At the PBEsol level, HfNb2N (space group P4/nmm) shows a bulk elastic modulus of 210 GPa.
At the PBEsol level, a neutral Si vacancy (4-fold site) in YPtSi2 (space group P21/m) (32-atom cell) shows a DOS within ~0.4 eV of EF of 0.383 states/eV per atom.
At the PBEsol level, MgTaIrZn(110) surface (space group F-43m) (13.3 Å film) shows a surface energy of 1.91 J m⁻².
At the vdW-DF3-opt2 level, Mg replacing Ag (site 1 of 2) in Pt₃Ag₄ (space group R3) (1 in 16) shows a DOS within ~0.4 eV of EF of 0.611 states/eV per atom.
According to HSE06, Ta₄Ru(110) surface (space group I4/m) (15.3 Å film) has a workfunction of 4.05 eV.
According to AM05, Rh₇Ge (space group Pmm2) has a DOS within ~0.4 eV of EF of 1.317 states/eV per atom.
At the LDA level, Cs₃RbIr₂Cl₂Br₁₀ (space group Pmm2) (remark: doubtful: the smearing may have much effect on the result) shows a spin polarization near EF of -5.06 % and a largest atomic spin magnetic moment of 0.164 μB.
At the HISS level, a free-standing 2D crystal of Mg₂Al₂S₂Se₃ (space group P-3m1) (2 layers) shows a computed band-gap energy of 2.79 eV.